DFT results

Compound & Symmetry & Functional & Remark & Largest atomic moment [μB] & Magnetisation [T] & Size of the spin polarisation at Fermi level [%] & Lead of parallel spins over the best other order [meV per magnetic atom] \\
\hline
Er2Re4Mn3B6 & #166 & r2SCAN meta-GGA & 4f moments left out & 3.58 & 0.00 & 0.00 & -30 \\